Simulation summary

## rhombohedral ordered In<sub>0.375</sub>Ga<sub>0.625</sub>P<sub>0.25</sub>As<sub>0.75</sub> (R3m)
MACE-MPA-0+D3(BJ) (machine-learned potential) results
arithmetic mean of the Voigt and Reuss shear moduli: 28.31 GPa
E<sub>Hill</sub>: 74.32 GPa
elastic stiffness constant C<sub>11</sub>: 110.2 GPa
elastic stiffness constant C<sub>12</sub>: 45.40 GPa
elastic stiffness constant C<sub>13</sub>: 39.32 GPa
elastic stiffness constant C<sub>33</sub>: 126.4 GPa

## rhombohedral LiRhTe<sub>2</sub> (R-3m)
SCAN results
calculated minimum direct band gap: 0.970 eV

## tetragonal Ni<sub>2</sub>CuAl (I4/mmm), +1% biaxial strain parallel to (001)
PET-OMat-S (machine-learned potential) results
atomic volume: 12 A^3/atom

## tetragonal La<sub>5</sub>YAu<sub>4</sub>In<sub>2</sub> (I4mm)
PET-OMat-S (machine-learned potential) results
K<sub>0</sub>: 60 GPa

## Y6Sb3Te2Se (C2/m)
r2SCAN meta-GGA results
calculated density: 5.945 g/cm3
mean nearest-neighbor separation: 2.999 Å
unit-cell edge length a: 13.68 Å
lattice parameter b: 6.118 Å
unit-cell edge length c: 8.663 Å
conventional unit cell angle β: 108.3 °

## Ti4Ga3Hg (I4/mmm), on the lattice of Ti4Cu3Hg
GGA-PBEsol results
remark: without LO-TO splitting
highest Γ-point phonon frequency: 346 cm-1

## trigonal SnPt<sub>2</sub>S<sub>4</sub>Se<sub>2</sub> (P3m1), -1.5% axial strain in the [1-100] direction
r²SCAN+D3(BJ) results
atomic volume: 21 A^3/atom

## Ba2LaRuO6 (R-3)
HISS results
remark: not the ground state
magnetization M: 0.3 μB/atom

## chalcopyrite CuBSe<sub>2</sub> (I-42d), -1.5% axial strain in the [110] direction
rVV10 results
calculated minimum direct band gap: 1.508 eV

## rhombohedral ordered SbIn<sub>0.5</sub>Ga<sub>0.5</sub>S<sub>3</sub> (R3)
DFT-LDA results
m<sub>h</sub>* (harmonic average over directions): 0.573 mₑ

## Ta2CoAl3 (R-3m)
mBEEF results
heat of formation: -0.4 eV atom⁻¹

## rhombohedral Li<sub>4</sub>CaBi<sub>2</sub> (R-3m)
GGA-PBEsol results
Θ<sub>D</sub> (elastic): 256.5 K

## monoclinic Ta<sub>3</sub>Ge<sub>5</sub>As (C2)
GGA-PBEsol results
wavenumber of the lowest-lying optical phonon at the Brillouin zone centre (negative if imaginary): 88.10 cm-1

## MgCdZn4Te6 (P3m1)
WC results
calculated VBM–CBM gap: 0.8 eV

## MgCu2SiS4 (I-42m), +1.5% biaxial strain in the (001) plane
GGA-PBEsol results
total (electronic + ionic) dielectric constant: 9

## zeta-Ti<sub>4</sub>N<sub>3</sub>
r2SCAN meta-GGA results
heat of formation: -1.8 eV atom⁻¹

## tetragonal K<sub>2</sub>InF<sub>5</sub> (P4/mmm)
SG4 results
wavenumber of the lowest-lying optical phonon at the Brillouin zone centre (negative if imaginary): -74.15 cm-1
⟨ε<sub>∞</sub>⟩: 1.896
long-wavelength index of refraction (isotropic average): 1.377
Δn (n<sub>e</sub> − n<sub>o</sub>): 0.032

## orthorhombic GeB (Iba2), cell parameters taken from GeC
HSE06 hybrid DFT results
calculated VBM–CBM gap: 0.0 eV

## MgAgGaTe3 (Cm)
PET-OMat-S (machine-learned potential) results
remark: without LO-TO splitting
highest Γ-point phonon frequency: 250 cm-1

## Fe2CoGe (P4/mmm), -1% biaxial strain in the (100) plane
r²SCAN+rVV10 results
atomic volume: 12 A^3/atom

## BaHgF4 (P4/mmm)
HSE06 hybrid DFT results
heat of formation: -2.7 eV atom⁻¹

## tetragonal Al<sub>4</sub>NSb<sub>3</sub> (I-42m)
HSE06 hybrid DFT results
calculated VBM–CBM gap: 0.6 eV

## Zr3S3Se2Te (P3m1), -2.4% biaxial strain in the (0001) plane
r²SCAN+D3(BJ) results
wavenumber of the lowest-lying optical phonon at the Brillouin zone centre (negative if imaginary): 22.18 cm-1

## FeAsTe (P21/c), -3% uniaxial strain along [010]
PET-OMat-S (machine-learned potential) results
wavenumber of the lowest-lying optical phonon at the Brillouin zone centre (negative if imaginary): 99.61 cm-1